When Ca3Ni3Cu in Cmcm is calculated with r2SCAN, the principal EFG component Vzz at the Cu site is -3.93 ×10²¹ V/m², the EFG asymmetry parameter η at the Cu site is 0.71, the magnitude of e²qQ/h at the Cu site is 20.9 MHz and the highest Cu NQR frequency is 11.3 MHz.
We ran r2SCAN on Cu2OF2 in Fddd and found that its me* (DOS) is 12 m_e, its conduction-band effective DOS at 300 K is 9.8e+20 per cm³, its energy separation to the next conduction band of the same spin is 0.06 eV, its mh is 3.5 m_e, its hole DOS effective mass is 5.9 m_e and its VB effective density of states at 300 K is 3.6e+20 per cm³.
We ran r2SCAN on Sr2YInS5 in Cmc21 and found that its crystallographic density Dx is 4.07 g/cm^3.
We ran r2SCAN+rVV10 on Y8CTe3S3 in R-3m and found that its average interband dielectric loss factor ε″ over the 800–2500 nm band is 18.
We ran r2SCAN+rVV10 shifted to the HSE06 gap on AgAlGeSe4 in I-4 and found that its refractive index extrapolated to infinite wavelength is 2.64, its high-frequency relative permittivity is 6.98, its optical constant n at 589 nm is 2.92, its Δn (long-wavelength limit) is 0.025, its birefringence at 589 nm is 0.040 and its direct absorption onset at α = 1 μm⁻¹ is 2.54 eV.
When Pa2C2S in C2/c is calculated with r2SCAN, the formation energy is -1.06 eV per atom.
When B2TeO6 in P21/c is calculated with r2SCAN shifted to the HSE06 gap, the refractive index extrapolated to infinite wavelength is 1.62, the high-frequency relative permittivity is 2.63, the optical constant n at 589 nm is 1.64, the Δn (long-wavelength limit) is 0.076, the birefringence at 589 nm is 0.079 and the V-number is 50.
We ran r2SCAN on ScPd2Zn3 in P6/mmm and found that its real part of the relative permittivity at 633 nm is -5.9 and its imaginary part of the dielectric function at 633 nm is 10.